Simulation summary

LaCo3O6 (C2/m), temperature: 300, mass of: La, mass: 21.0; Boltzmann equation in r²SCAN+U, with La's mass set to 21; directionally averaged κ_L at 300 K from the r2SCAN+U phonon BTE with one element's mass altered 42.07 W m⁻¹ K⁻¹; maximum directional κ_lat at T = 300 K from the phonon BTE with r²SCAN+U force constants and an artificial mass for one element 58.71 W m⁻¹ K⁻¹; lattice thermal conductivity along the least conductive direction at 300 K (BTE, r2SCAN+U, atomic mass of one element modified) 18.42 W m⁻¹ K⁻¹; κ_L,max/κ_L,min at 300 K with the mass of one element modified (r²SCAN+U, BTE) 3.19; directionally averaged lattice thermal conductivity of the isotopically pure crystal at 300 K from the Boltzmann transport equation using r²SCAN+U, with an altered atomic mass for one element 42.11 W m⁻¹ K⁻¹; mean relative phonon linewidth at 300 K (BTE, r2SCAN+U, one element's mass changed) 0.5 %